Calculated properties

[DFT (r2SCAN)] InGaNBi [Pmn21], on the lattice of InGaNSb (remark: without LO-TO splitting): ω_max(Γ) = 563 1/cm
[DFT-PBEsol] half-Heusler HfPtGe: incompressibility = 164 GPa
[DFT-PBEsol] SrCa2Au3 [P4/mmm], at the lattice parameters of SrCa2Zn3: electronic DOS in a window of about ±0.2 eV centered on the Fermi energy = 0.686 states/eV per atom, direction-averaged Drude plasma frequency = 5.670 eV, basal-plane Drude plasma energy ħω_p = 5.877 eV, ωp ∥ c = 5.229 eV, bulk resistivity × MFP, directional mean = 10.93 10⁻¹⁶ Ω m², basal-plane resistivity scaling figure of merit (ρ0λ) = 10.32 10⁻¹⁶ Ω m²
[PET-OMAD-S (machine-learned potential)] SnPb3 [Pm-3m]: polycrystalline shear modulus in the Voigt-Reuss-Hill approximation = 9.07 GPa, E_VRH = 25.42 GPa, ω_max(Γ) of the simulation cell = 67.59 1/cm, mixing enthalpy (reference states: Pb and Sn, both in space group Fm-3m) = 4.854 meV per atom, Voigt-Reuss-Hill Poisson ratio ν_VRH = 0.401, polycrystalline longitudinal sound velocity = 2.283 km s⁻¹
[DFT (LDA)] CrF6 [R-3], at p = 4 GPa: computed direct gap Eg,dir = 1.765 eV
[r2SCAN+D3(BJ)+SOC] PdPtAgGa [I4/mmm], +1% biaxial strain in the (001) plane: cell volume per atom = 15 Å³/atom
[PET-OMat-S (machine-learned potential)] NbWSi [Fmmm]: ΔHf = -0.4 eV atom⁻¹
[DFT (r2SCAN)] Cs2MoOBr5 [I4mm] (remark: without LO-TO splitting): ω_max(Γ) = 978 1/cm
[DFT-PBEsol] NiCu2Sn2 [P-6m2], +1.2% shear deformation between [1-100] and [0001]: lowest Γ-point phonon frequency excluding acoustic modes (imaginary reported as negative) = 87.68 1/cm
[hybrid DFT (HSE06)] RbNiSe2 [I-4m2]: electronic DOS in a window of about ±0.2 eV centered on the Fermi energy = 0.478 states/eV per atom, average electron speed at the Fermi level = 4.107 10⁵ m/s, polycrystalline shear modulus in the Voigt-Reuss-Hill approximation = 18.74 GPa, E_VRH = 47.09 GPa, elastic stiffness coefficient c11 = 93.24 GPa, elastic stiffness coefficient c12 = 16.88 GPa
[vdW-DF3-opt2] Ga4PAsSb2 [Pmm2], -1.5% [010] uniaxial strain: computed band gap = 0.0 eV
[DFT-PBEsol] BaCaBeSb2 [Cmc21], +1.6% biaxial strain in the (100) plane, other dimensions held: lowest Γ-point phonon frequency excluding acoustic modes (imaginary reported as negative) = 52.92 1/cm
[r2SCAN+rVV10] Ti4Cr [I4/m]: cell volume per atom = 16 Å³/atom
[DFT (r2SCAN)] Ga5AlN6 [C222]: computed band gap = 2.6 eV
[HSE06+BSE] KAlO2 [P-3m1]: binding energy of the first direct exciton = 0.705 eV, energy of the first bright exciton = 5.805 eV, n at 589 nm including e–h interaction = 1.783 [lab value: KAlO2 (cubic, Fd-3m): refractive index = 1.603 (single crystal, at 589 nm)]
[SevenNet-l3i5 (machine-learned potential)] Mo4V2C3 [P31m]: incompressibility = 218 GPa
[DFT-PBEsol] Pb2TiNbO6 [P4/mmm], biaxial ε∥ = -1%, (001) plane: cell volume per atom = 12 Å³/atom
[r2SCAN+rVV10] Ag6N2O6SeS [R3]: ΔHf = -0.3 eV atom⁻¹
[PET-OMAD-S (machine-learned potential)] AgCuAl6 [Fm-3m]: incompressibility = 96 GPa
[DFT (r2SCAN)] Cd2Sn2AsP2Sb [C2] (remark: doubtful: the gap is so narrow that the bands may be inverted): hole conductivity effective mass (directional harmonic mean) = 0.063 mₑ
[DFT (r2SCAN)] Ti2Ni2Ga [Cmmm]: cell volume per atom = 14 Å³/atom
[DFT (r2SCAN)] Ga2AlN3 [P3m1], +3% [0001] uniaxial strain: strain-induced change in total energy = 11.95 meV per atom, σ_uniaxial (tensile > 0) = 11.69 GPa
[PET-OMat-S (machine-learned potential)] LaPtSn2Si [I4mm]: ΔHf = -0.7 eV atom⁻¹
[SG4] Pb2Se3S [Pm] (remark: doubtful: the cell and its end members may not have kept one structure): energy relative to the composition-weighted average of PbSe2 and PbS2 in their Pnnm forms = -0.660 meV per atom